Calculated properties

compound  symmetry  theory  result
triclinic CaMoON2  P1  r2SCAN meta-GGA  hydrostatic bulk modulus 125 GPa
orthorhombic Mg3NiO4  Cmmm  r2SCAN+U  B/G 1.38; vl 8.92 km/s; sound velocity vT (shear mode) 5.42 km/s; average acoustic velocity 5.99 km/s; Debye temperature TD 849 K; theoretical minimum κL 2.5 W m⁻¹ K⁻¹
tetragonal Pd6AuGe  P4/mmm  r2SCAN meta-GGA  real relative permittivity (n² − k²) at 633 nm -7.0; Im(ε) at 633 nm 19
tetragonal SrCa2LaPt  P4/mmm  r2SCAN meta-GGA  D(EF) 0.56 per eV per atom